Simulation summary

crystal	space group	system	functional	remark	result
4H-SiC	P63mc	interstitial Ir, in its lowest form at each charge	HSE	not checked against measurements	transition level above valence band (+1/0) 1.81 eV; pressure coefficient of the transition level's height above the valence band (+1/0) 1 meV/GPa; pressure coefficient of the transition level's depth below the conduction band (+1/0) 1 meV/GPa
oxygen interstitial in melt-quenched amorphous InGaZnO4 (270 K/ps)	-	average over sites	HSE	a learned potential made the glass; not checked against measurements, and a related check on crystals missed	transition level above valence band (0/-2) 1.43 eV
monoclinic HfO2	P21/c	Re on Hf's site, net spin 2 μB at charge +1 and 3 μB at charge 0	r²SCAN	this method missed its lab check	transition level above valence band (+1/0) 2.39 eV; transition level below conduction band (+1/0) 2.19 eV
β-silicon nitride	-	silicon antisite on the nitrogen site paired with a nitrogen monovacancy (Si_{N}–V_{N}), most stable configuration of each charge state	HSE	its two charges lie on unlike sites or axes; not checked against measurements	transition level above valence band (+1/0) 1.85 eV; pressure coefficient of the transition level's height above the valence band (+1/0) 8 meV/GPa; pressure coefficient of the transition level's depth below the conduction band (+1/0) 6 meV/GPa
V_Se in free-standing monolayer 2H-WSe2	-	-	rev-vdW-DF2	such values missed their lab check	transition level above valence band (0/-1) 1.50 eV; transition level below conduction band (0/-1) 0.10 eV; transition level relative to the vacuum level (0/-1) -3.82 eV
HfZrO4	Pc	Pt on Hf's site, an ordered alloy, in its lowest form at each charge	r²SCAN	not checked against measurements	transition level above valence band (0/-1) 2.15 eV; pressure coefficient of the transition level's height above the valence band (0/-1) -1 meV/GPa; pressure coefficient of the transition level's depth below the conduction band (0/-1) 14 meV/GPa
2H-tungsten disulphide	-	potassium on the tungsten site (K_{W})	DD-RSH-CAM	not converged with the cell's size	transition level above valence band (0/-1) 0.33 eV; transition level below conduction band (0/-1) 1.28 eV
ferroelectric LN	R3c, #161	hafnium on the niobium site (Hf_{Nb})	DD-RSH-CAM	spin-orbit coupling matters here, and is left out; less sure for a partly filled d or f shell; this method missed its lab check	transition level above valence band (+3/-1) 1.97 eV; transition level below conduction band (+3/-1) 4.32 eV
Dy2O3	Ia-3	B on O's site	G₀W₀@r²SCAN + r²SCAN relaxation energies	a charge may not be stable; the host's gap may be too narrow; not converged with the cell's size; not checked against measurements; 4f levels left out	transition level above valence band (-1/-2) 5.56 eV; transition level above valence band (-2/-3) 5.56 eV
low quartz (silicon dioxide)	-	oxygen self-interstitial (O_{i}), most stable configuration of each charge state	HSE	not checked against measurements	transition level above valence band (-1/-2) 4.40 eV; pressure coefficient of the transition level's height above the valence band (-1/-2) 119 meV/GPa; pressure coefficient of the transition level's depth below the conduction band (-1/-2) -14 meV/GPa
hexagonal lanthana	P-3m1, #164	copper at an interstitial site (Cu_{i})	HSE	a lower state may be missing; less sure for a partly filled d or f shell; r2SCAN misplaces the host's 4f levels; the host's gap may be too narrow; this method missed its lab check	transition level above valence band (+3/+2) 0.85 eV; transition level below conduction band (+3/+2) 4.42 eV; transition level above valence band (+2/+1) 1.33 eV; transition level below conduction band (+2/+1) 3.94 eV; transition level above valence band (+1/-1) 4.14 eV; transition level below conduction band (+1/-1) 1.14 eV
alpha-gallium(III) oxide	-	nitrogen at an interstitial site (N_{i})	G₀W₀@r²SCAN + r²SCAN relaxation energies	a lower state may be missing; the host's gap may be too narrow; not converged with the cell's size; not checked against measurements	transition level above valence band (0/-1) 3.49 eV